r2SCAN meta-GGA gives interstitial Ga near the a-SiO2/a-InGaZnO4 interface (model 2) (0.5 Å into the amorphous InGaZnO4 from interface 2, bonded to 5 O at charge +3, bonded to 1 In + 3 O at charge +1) (remark: one site in one model; a metastable level in HSE06; the glass itself may hold the carrier; includes a wider rearrangement of the stack; the defect moves or rebonds away from this site; not converged with the cell's size; the same calculation in HSE06 missed its lab check) a trap energy ET − EV for the +2/+1 transition, with respect to the a-InGaZnO4 valence band of 1.10 eV. HSE06 hybrid DFT gives near-interface C_O plus H in an a-Al2O3/a-InGaZnO4 stack (distance from interface 2 into the amorphous InGaZnO4: 6.3 Å) (remark: one site in one model; a metastable level; the glass itself may hold the carrier; the passivant doesn't stay bonded at the defect; includes a wider rearrangement of the stack; this method missed its lab check) a trap energy ET − EV for the +4/+3 transition, with respect to the a-InGaZnO4 valence band of 1.82 eV.